DFT results

Formula; Symmetry; System; Theory; Result
hexagonal CaAlGe; P6̄m2, hexagonal; using the BaAlGe cell parameters; DFT-PBEsol; "⟨dNN⟩ 2.855 Å; avg. NN distance at the Ca site (12 neighbors) 3.562 Å"
monoclinic Mn₃Pd₁₁; C2/m, monoclinic; using the Mn₃Au₁₁ cell parameters; DFT-PBEsol; "⟨dNN⟩ 2.827 Å; avg. NN distance at the Pd site (12 neighbors) 2.849 Å"
GdVO4; I41/amd; -2.4% uniaxial strain along [001], other dimensions held; DFT-PBEsol; "⟨dNN⟩ 1.806 Å; shortest Gd–neighbor distance in the first coordination shell 2.318 Å; longest Gd–X distance (X = first-shell neighbor) 2.400 Å"
InSb; Cmcm; +3% shear strain between [010] and [100]; DFT-r2SCAN; "⟨dNN⟩ 2.966 Å; shortest Sb–neighbor distance in the first coordination shell 2.856 Å; longest Sb–X distance (X = first-shell neighbor) 4.066 Å"
monoclinic SeBr₃; Cm, monoclinic; using the TeBr₃ cell parameters; HSE06+D3; "⟨dNN⟩ 2.459 Å; avg. NN distance at the Se site (5 neighbors) 2.536 Å"
hexagonal CePt₂Zn₃; P6/mmm, hexagonal; (0001) biaxial strain, ε∥ = -3%, ε⊥ = 0; DFT-PBEsol; "⟨dNN⟩ 2.634 Å; shortest Zn–neighbor distance in the first coordination shell 2.553 Å; longest Zn–X distance (X = first-shell neighbor) 2.598 Å"
monoclinic Cu₂MgSnSTe₃; Cm, monoclinic; using the Cu₂CdSnSTe₃ cell parameters; DFT-r2SCAN; "⟨dNN⟩ 2.470 Å; avg. NN distance at the Mg site (4 neighbors) 2.732 Å"
NbMo2Pt2Ga6; Cm; on the lattice of NbMo2Pt2Al6; DFT-r2SCAN; "⟨dNN⟩ 2.564 Å; avg. NN distance at the Ga site (12 neighbors) 2.806 Å"